Ti5Si2As2 (space group #64) / r²SCAN / states at the Fermi level per eV per atom of its element (Ti 3d): 0.53 / states at the Fermi level per eV per atom of its element (Si 3p): 0.046 / states at the Fermi level per eV per atom of its element (As 4s): 0.002 / states at the Fermi level per eV per atom of its element (As 4p): 0.046
Rh3PtGa2 (space group #10) / r²SCAN / states at the Fermi level per eV per atom of its element (Rh 4d): 0.84 / states at the Fermi level per eV per atom of its element (Pt 5d): 1.01 / states at the Fermi level per eV per atom of its element (Ga 4s): 0.056 / states at the Fermi level per eV per atom of its element (Ga 4p): 0.12
La2Ir4ZnSn3 (space group P-4m2) / r²SCAN / states at the Fermi level per eV per atom of its element (La 5d): 0.88 / states at the Fermi level per eV per atom of its element (La 4f): 0.12 / states at the Fermi level per eV per atom of its element (Ir 5d): 0.49 / states at the Fermi level per eV per atom of its element (Zn 3d): 0.015 / states at the Fermi level per eV per atom of its element (Sn 5s): 0.053 / states at the Fermi level per eV per atom of its element (Sn 5p): 0.50
NiPd5Cu4 (space group #123) / r²SCAN / states at the Fermi level per eV per atom of its element (Ni 3d): 1.26 / states at the Fermi level per eV per atom of its element (Pd 4d): 0.31 / states at the Fermi level per eV per atom of its element (Cu 3d): 0.22
CaTl3 (space group #221) / r²SCAN / states at the Fermi level per eV per atom of its element (Ca 3d): 0.43 / states at the Fermi level per eV per atom of its element (Tl 6s): 0.070 / states at the Fermi level per eV per atom of its element (Tl 6p): 0.40
Pt3Au (space group #166) / r²SCAN / states at the Fermi level per eV per atom of its element (Pt 5d): 1.52 / states at the Fermi level per eV per atom of its element (Au 5d): 0.22
Ca7In3O2 (space group #65) / r²SCAN / states at the Fermi level per eV per atom of its element (Ca 3d): 0.26 / states at the Fermi level per eV per atom of its element (In 5s): 0.009 / states at the Fermi level per eV per atom of its element (In 5p): 0.50 / states at the Fermi level per eV per atom of its element (O 2p): 0.005
Ba(BF4)3 (space group #176) / r²SCAN / states at the Fermi level per eV per atom of its element (Ba 5d): 0.009 / states at the Fermi level per eV per atom of its element (B 2p): 0.003 / states at the Fermi level per eV per atom of its element (F 2p): 0.97
ordered Mg0.5Zn0.5Ni (space group #123) / r²SCAN / states at the Fermi level per eV per atom of its element (Ni 3d): 0.27 / states at the Fermi level per eV per atom of its element (Zn 3d): 0.012
BiAlAsO6 (space group P-31c) / r²SCAN / states at the Fermi level per eV per atom of its element (Bi 6s): 0.44 / states at the Fermi level per eV per atom of its element (Bi 6p): 0.019 / states at the Fermi level per eV per atom of its element (Al 3p): 0.013 / states at the Fermi level per eV per atom of its element (As 4s): 0.006 / states at the Fermi level per eV per atom of its element (As 4p): 0.018 / states at the Fermi level per eV per atom of its element (O 2p): 0.23
ScNiAl4 (space group #51) / r²SCAN / states at the Fermi level per eV per atom of its element (Sc 3d): 1.34 / states at the Fermi level per eV per atom of its element (Ni 3d): 0.49 / states at the Fermi level per eV per atom of its element (Al 3p): 0.24
VNiIr2 (space group #123) / r²SCAN / states at the Fermi level per eV per atom of its element (V 3d): 0.97 / states at the Fermi level per eV per atom of its element (Ni 3d): 0.87 / states at the Fermi level per eV per atom of its element (Ir 5d): 0.78
TiRu3Al2 (space group P4/mmm) / r²SCAN / states at the Fermi level per eV per atom of its element (Ti 3d): 0.29 / states at the Fermi level per eV per atom of its element (Ru 4d): 0.99 / states at the Fermi level per eV per atom of its element (Al 3p): 0.23
La2Pt7 (space group R-3m) / r²SCAN / states at the Fermi level per eV per atom of its element (La 5d): 0.44 / states at the Fermi level per eV per atom of its element (La 4f): 0.062 / states at the Fermi level per eV per atom of its element (Pt 5d): 0.76
Sr2Ir4Ge3Sb (space group #115) / r²SCAN / states at the Fermi level per eV per atom of its element (Sr 4d): 0.40 / states at the Fermi level per eV per atom of its element (Ir 5d): 0.45 / states at the Fermi level per eV per atom of its element (Ge 4s): 0.044 / states at the Fermi level per eV per atom of its element (Ge 4p): 0.30 / states at the Fermi level per eV per atom of its element (Sb 5s): 0.027 / states at the Fermi level per eV per atom of its element (Sb 5p): 0.47
B2 PdCu (space group Pm-3m) / r²SCAN / states at the Fermi level per eV per atom of its element (Pd 4d): 0.50 / states at the Fermi level per eV per atom of its element (Cu 3d): 0.44